Computed values

| Compound | Case | Functional | Remark | Transition-state energy referenced to the vapor-phase reactant [eV] |
|---|---|---|---|---|
| reaction HCOOH* → HCO* + OH* on Ru(10-15) precovered with 0.6 cymene per nm² | 1.69 nm² cell, cymene: p-cymene | RPBE//rev-vdW-DF2 | the search may have missed a lower arrangement of the layer; any barrier to entering the layer is left out | 0.11 |